{"formula": "BaCo2CN", "sg": "Fmmm, No. 69", "case": "+1.5% biaxial strain in the (001) plane", "xc": "MACE-MPA-0 (machine-learned potential)", "ΔE vs. the undeformed cell [meV/atom]": 7.217, "average in-plane stress (tensile positive) [GPa]": 4.423}